[RPBE on r2SCAN geometries] antimony in place of an ruthenium atom in amorphous Ru46W28N26, mean over sites (remark: not checked against measurements; a learned potential made the glass; only 2 sites gave a value): E_f of the substitutional defect relative to bulk Sb and bulk Ru = 0.22 eV
[RPBE on rescaled rev-vdW-DF2 geometries] single iridium solute atom on a substitutional site 1.4 Å below the (100) surface of molybdenum (remark: the same calculation in rev-vdW-DF2 missed its lab check on pure metals): Ir-for-Mo substitution energy vs. solid iridium and molybdenum = 0.18 eV, E_segr from a like site at 4.6 Å depth to this site (negative if exothermic) = 0.10 eV
[RPBE on r2SCAN geometries] Sn on Hf's site in amorphous Hf41Si11N48, mean over sites (remark: not checked against measurements; a learned potential made the glass): E_f of the substitutional defect relative to bulk Sn and bulk Hf = 3.93 eV
[BEEF-vdW on rescaled rev-vdW-DF2 geometries] H_Si defect 4.6 Å beneath the Si/Ti-terminated (131) surface of C54 TiSi2, axes a < b < c, H sits at the side of the vacancy, whose formation is included (remark: the same calculation in rev-vdW-DF2 missed its lab check on pure metals): replacement energy of Si by H, with ½ H2(g) as the H source and solid Si as the Si reservoir = 2.36 eV
[r2SCAN+rVV10 on rescaled rev-vdW-DF2 geometries] iridium incorporated substitutionally at one lattice site 1.9 Å into ferromagnetic cobalt from its (0001) surface (remark: the same calculation in rev-vdW-DF2 missed its lab check on pure metals): E_sub (Ir from Ir(s), Co to FM Co(s)) = 0.15 eV, E_segr from a like site at 4.0 Å depth to this site (negative if exothermic) = 0.13 eV
[r2SCAN+rVV10 on rescaled rev-vdW-DF2 geometries] one germanium atom incorporated on the silicon sublattice of TiSi at 0.7 Å below the Si/Ti-terminated (210) face, axes b < c < a (remark: the same calculation in rev-vdW-DF2 missed its lab check on pure metals): Ge-for-Si substitution energy vs. solid germanium and silicon = 0.11 eV, E_segr from a like site at 5.0 Å depth to this site (negative if exothermic) = -0.24 eV
[RPBE on rescaled rev-vdW-DF2 geometries] single scandium solute atom on a substitutional site 0.7 Å below the (10-10) surface of ruthenium (remark: the same calculation in rev-vdW-DF2 missed its lab check on pure metals): Sc-for-Ru substitution energy vs. solid scandium and ruthenium = -1.24 eV, E_segr from a like site at 4.6 Å depth to this site (negative if exothermic) = -1.01 eV
[RPBE on r2SCAN geometries] lanthanum in place of an tungsten atom in amorphous WSi2, mean over sites (remark: not checked against measurements; a learned potential made the glass): E_f of the substitutional defect relative to bulk La and bulk W = 1.16 eV
[rev-vdW-DF2] Ta in place of one N atom 4.3 Å below the TiN(100) surface, Ta relaxes off the site (remark: this method missed its lab check on pure metals): substitution energy of Ta for N, Ta from solid Ta, N returned to gaseous NH3 minus 3/2 H2 = 11.42 eV
[BEEF-vdW on rescaled rev-vdW-DF2 geometries] Sc in place of one Cu atom 1.0 Å below the Al-terminated θ-CuAl2(001) surface, Sc relaxes off the site (remark: the same calculation in rev-vdW-DF2 missed its lab check on pure metals; a whole plane shifted sideways, so it may depend on the slab's size): Sc-for-Cu substitution energy vs. solid scandium and copper = 0.16 eV
[BEEF-vdW on rescaled rev-vdW-DF2 geometries] S_Sc in ScSi(010) (Sc termination, depth 4.8 Å), axes c < a < b, S relaxes off the site (remark: the same calculation in rev-vdW-DF2 missed its lab check on pure metals): S-for-Sc substitutional energy with μ(S) = E(H2S, gas) − E(H2, gas) and μ(Sc) = E(solid Sc) per atom = 2.41 eV
[rev-vdW-DF2] tin replacing one molybdenum atom 1.2 Å beneath the silicon-terminated (10-11) face of hexagonal MoSi2, Sn relaxes off the site (remark: this method missed its lab check on pure metals): substitution energy referenced to solid α-Sn and solid Mo = 1.60 eV, E_segr from a like site at 4.6 Å depth to this site (negative if exothermic) = -3.54 eV
[BEEF-vdW on rescaled rev-vdW-DF2 geometries] Ir_Rh in the outermost atomic layer of Rh(111) (remark: the same calculation in rev-vdW-DF2 missed its lab check on pure metals): Ir-for-Rh substitution energy vs. solid iridium and rhodium = 0.09 eV, E_segr from a like site at 4.3 Å depth to this site (negative if exothermic) = 0.15 eV
[r2SCAN+rVV10 on rescaled rev-vdW-DF2 geometries] Ga substituted for one Ta atom 3.3 Å beneath the N-terminated (10-11) surface of ε-TaN (remark: the same calculation in rev-vdW-DF2 missed its lab check on pure metals): energy change on replacing one tantalum atom with gallium drawn from gaseous GaH3 less 3/2 H2, the removed atom going to solid tantalum = 1.98 eV
[r²SCAN] Mg on Zr's site in amorphous Cu50Zr50, mean over sites (remark: not checked against measurements; a learned potential made the glass; only 1 site gave a value): E_f of the substitutional defect relative to bulk Mg and bulk Zr = 0.15 eV
[r²SCAN] phosphorus in place of an tantalum atom in amorphous Ta50Si20N30, mean over sites (remark: not checked against measurements; a learned potential made the glass): E_f of the substitutional defect relative to bulk P and bulk Ta = 1.78 eV